Task: estimate the AM05 result for a neutral Cu vacancy (V_Cu) (site 2 of 4) in trigonal Sn8InCu4Au3 [P3m1, #156] (supercell size: 48 atoms, reference: pure elements) (remark: doubtful: it includes the strain energy of another functional's geometry).
Answer: E_f 0.2 eV

Task: estimate the HSE result for the (10-10) surface of Mn2ZnO6 [P-31m] (12.4 Å film).
Answer: N(E) within ~0.2 eV of EF 0.110 states/eV per atom, spin polarization near EF 100 % and maximum site-projected spin moment 2.633 μ_B

Task: estimate the HSE06+D3(BJ) result for the neutral H interstitial (H_i) in monoclinic TaHf4Se10 [C2/m, #12] (supercell size: 30 atoms, reference: pure elements) (remark: doubtful: it includes the strain energy of another functional's geometry).
Answer: E_f 0.5 eV

Task: estimate the GGA-PBEsol result for a neutral F interstitial (F_i) in monoclinic Pd2CsF5 [C2/m, #12] (32 atoms/cell) (remark: doubtful: it relaxed to a cell whose proportions differ from the given one's by over 8%).
Answer: N(E) within ~0.4 eV of EF 0.494 states/eV per atom

Q: What does GGA-PBEsol give for a neutral Pt vacancy (V_Pt) in tetragonal AgPd9Pt2 [P4/mmm, #123] (supercell size: 24 atoms, reference: pure elements)?
A: The E_f is 1.5 eV.

Task: estimate the r²SCAN result for rhombohedral Nb2Sr2BaO8 [R3m, #160].
Answer: electron effective mass m* 0.45 m₀

Task: estimate the GGA-PBEsol result for a neutral Sc vacancy in ScCoP [Pnma] (24-atom cell).
Answer: N(E) within ~0.4 eV of EF 0.707 states/eV per atom

Task: estimate the r²SCAN result for the (11-20) surface of ScAuSi [P-6m2] (6.3 Å film).
Answer: calculated electronic band gap 0.0 eV

Q: What does optB88-vdW give for rhombohedral Pt3Ru2 (10-11) [R-3m, #166] (4.7 Å thin film)?
A: The N(E) within ~0.2 eV of EF is 1.557 states/eV per atom.

Task: estimate the r²SCAN result for a neutral H interstitial in La2Rh3Al [R-3m] (24-atom cell).
Answer: displacement d_max of the most displaced host atom 0.103 Å

Task: estimate the PBEsol+D3(BJ)-ATM result for a sheet of Sb2S2Te [R3m] (2 layers) (remark: doubtful).
Answer: ionisation energy 4.4 eV

Q: What does GGA-PBEsol give for In-site Pb (Pb_In) (12-fold site) in orthorhombic In6Rh5 [Immm, #71] (with 16.7% lead)?
A: The N(E) within ~0.4 eV of EF is 0.488 states/eV per atom.

Q: What does r2SCAN+D3(BJ) give for monoclinic Ti3Br5Cl [Cm, #8]?
A: The formation enthalpy is -1.5 eV atom⁻¹.

Task: estimate the r²SCAN result for In-site Pb (Pb_In) (site 2 of 3) in monoclinic In3BiSe6 [P21/m, #11] (sublattice concentration 1/12).
Answer: cell length a 11.30 Å, unit-cell edge length b 4.090 Å, c-axis length 13.37 Å, mean dopant–neighbour distance over the 5 closest atoms 2.902 Å and change in cell volume per atom 0.951 %

Q: What does DFT-LDA give for S substituting for Se (site 2 of 3) in a sheet of Hf2PtSe3Te3 (1 in 9)?
A: The ionisation energy is 5.1 eV.

Q: What does r²SCAN give for cubic CuNi4Se8 (001) [F-43m, #216] (9.9 Å thin film)?
A: The surface energy is 0.3 J/m².